| formula | system | theory | remark | log10 of the reactive sticking coefficient at 300 °C, neglecting site blocking by the layer |
|---|---|---|---|---|
| the reaction MoCp(CO)2(NO)* → Mo(cyclo[CCHCHCHCH])(CO)2(NO)* + H* on Mo(110) precovered with 1.1 (Cp) per nm² | 1.75 nm² cell | harmonic transition-state theory on r²SCAN+rVV10//rev-vdW-DF2 | the same calculation in rev-vdW-DF2 missed its lab check on clean surfaces' barriers; the barrier may be too high, as the path starts above the reactants' lowest state; may be too fast, as any rise to the separated fragments isn't counted | 0.0 |
| the reaction N2H4* → NH2NH* + H* on Ru(0001) precovered with 2.5 acac per nm² | 1.59 nm² cell, acac: acetylacetonate | harmonic transition-state theory on rev-vdW-DF2 | this method missed its lab check on clean surfaces' barriers; the barrier may be too high, as the path starts above the reactants' lowest state; any barrier to entering the layer is left out | 0.0 |